CO on Si(100)-(2×1) with each dimer atom capped by a single H, 0.85 intact molecules per nm² by r2SCAN+rVV10 (remark: at best metastable, as a reacted form is lower in r2SCAN+rVV10) -> net Bader charge on the adsorbate -0.03 e, vacuum level shift on adsorption 0.01 eV
Ti + Te system (two neutral atoms in free space), CM-frame energies, classical scattering off the repulsive wall of the lowest electronic state found by scalar-relativistic ωB97M-V (remark: not checked against measurements) -> momentum-transfer cross section (at 100 eV) 4.78 Å², momentum-transfer cross section (at 300 eV) 2.89 Å², momentum-transfer cross section (at 1000 eV) 1.47 Å², momentum-transfer cross section (at 3000 eV) 0.750 Å²
amorphous phase of Al3O3N, one He atom by r2SCAN on r2SCAN+rVV10 geometries (remark: not checked against measurements; a learned potential made the glass) -> solution energy at the lowest site (from the free gas, negative if bound, median over 5 cells) 0.39 eV
the second transition state in the aqueous cleavage of the Si-N bond of SiF3-N(SiH3)2 (a cluster model of silicon nitride) by water (helped by H2SO4), 3 further explicit waters, etchant at 1 mol/L, its parts already together, associative path; at this point: H transfer by ωB97M-V/SMD//B3LYP-D4 -> Si-N Wiberg bond order (bond to the leaving group) 0.61, intrinsic atomic orbital charge on the central Si 1.97 e, intrinsic atomic orbital charge on the leaving N -1.22 e